First-principles data

At the DFT-PBEsol level, La₃Ag₃AuSn₄ (Cm) shows a mean distance from Ag to its 5 nearest neighbours of 2.840 Å and a mean distance from Au to its 5 nearest neighbours of 2.822 Å.